First-principles data

[PET-OMat-S (machine-learned potential)] BeAg2SnTe3S (#1): Hill shear modulus = 17.35 GPa, Young's modulus E in the Hill approximation = 45.96 GPa, highest Γ-point phonon frequency of the simulation cell = 510.8 cm-1, BeAg2SnS4–BeAg2SnTe4 mixing energy (I-4 endmembers as reference) = 12.96 meV/atom, Poisson's ratio (Hill) = 0.325, aggregate compressional wave velocity V_P = 3.470 km s⁻¹
[r2SCAN meta-GGA] La3Rh2In3 (#189): a-axis length = 7.706 Å, cell parameter along the c axis = 3.992 Å, ρ = 7.820 g/cm^3, ⟨d_NN⟩ = 3.032 Å, separation of the closest pair of atoms = 3.018 Å
[r2SCAN meta-GGA] Ta5NbW6 (#71): a-axis length = 4.567 Å, unit-cell edge length b = 6.456 Å, cell parameter along the c axis = 13.66 Å
[MS-PBEl] RhSn2, film, in (101) orientation,, ≈11 Å thick, Sn → Ga substitution at the outermost Sn sites: density of states N(E) averaged over approximately E_F ± 0.2 eV = 0.509 states/eV per atom
[HSE06 hybrid DFT] KHBr2 (P63/mmc), (11-20) surface, 7.7 Å film: VBM depth below vacuum = 6.98 eV
[PET-OMAD-S (machine-learned potential)] ordered Ta0.25Nb0.75Ru (#123): C44 = 58.25 GPa, Poisson's ratio (Hill) = 0.370, aggregate compressional wave velocity V_P = 5.253 km s⁻¹, transverse wave speed c_T in a polycrystalline solid = 2.384 km s⁻¹, Debye temperature from elastic constants = 320.7 K
[PET-OMat-S (machine-learned potential)] BaSrCdPBi (#36): Hill shear modulus = 19.65 GPa, Young's modulus E in the Hill approximation = 49.34 GPa, Poisson's ratio (Hill) = 0.256, aggregate compressional wave velocity V_P = 3.231 km s⁻¹, transverse wave speed c_T in a polycrystalline solid = 1.851 km s⁻¹, Debye temperature from elastic constants = 190.0 K
[r2SCAN meta-GGA] V3W3Mo (#2), (010) face, 12.6 Å thick film: ⟨d_NN⟩ = 2.554 Å, film thickness (nucleus to nucleus) = 11.76 Å, separation of the closest pair of atoms = 2.416 Å
[r2SCAN meta-GGA] Ca3Pt2Au (Cmmm), (100) surface, 7.4 Å film: specific surface energy = 0.77 J m-2
[HSE06 hybrid DFT] Ag4SiSe4 (#8), Co on the Ag site (site 2 of 3), 1 out of 16 (remark: doubtful: it includes the strain energy of another functional's geometry): substitution energy = 0.39 eV
[HSE06 hybrid DFT] Mg2PtPd3 (#65), (010) face, 6.1 Å thick film: work function Φ = 4.27 eV
[DFT (PBEsol)] Ba2Cu3O5 (C2/m), Li substituting for Cu (4-fold site), 1 in 15: substitution energy = -1.33 eV